crystal, symmetry, functional, result
RhO₂F₄, P-1, r2SCAN+rVV10, electron effective mass along an axis tilted 2 degrees from [10−1] 1.8 mₑ; effective mass mn* for electrons 26° away from the a axis 26 mₑ; electron effective mass at 16° from the normal to the ac plane 41 mₑ
Cs₄PoO₄, P-1, r2SCAN+rVV10, effective electron mass at 16° to the ab-plane normal 2.7 mₑ; effective mass mn* for electrons 12° away from the a axis 3.2 mₑ; electron effective mass at 5° from the normal to the ac plane 13 mₑ
NbCe₃O₇, Cmcm, r2SCAN+U, electron m* (∥ c) 0.73 mₑ; electron effective mass along [010] 2.1 mₑ; conduction-band effective mass along a 3.8 mₑ
C8H12FNO4S, P-1, r2SCAN+rVV10, effective mass mn* for electrons 3° away from the a axis 3.4 mₑ; electron effective mass along an axis tilted 10 degrees from [011] 28 mₑ